C on O's site next to S on O's site in monoclinic HfO2 (P21/c) (charge -1, spin 1/2, on the O site with 4 Hf at a mean 2.20 Å and the O site with 3 Hf at a mean 2.08 Å, about C1 symmetry, nucleus: O with 3 Hf at 2.02 to 2.18 Å, 4.25 Å from the atom with the most spin) was studied in PBEsol on HSE06 geometries (remark: this charge is never the stable one), where its isotropic ¹⁷O hyperfine coupling a equals -4.84 MHz, its axial ¹⁷O hyperfine coupling b (A∥ = a + 2b) equals -2.13 MHz, its quadrupole coupling eQVzz/h of ¹⁷O equals 0.45 MHz and its net spin on the atom (in its Voronoi cell) equals 0.013 electrons.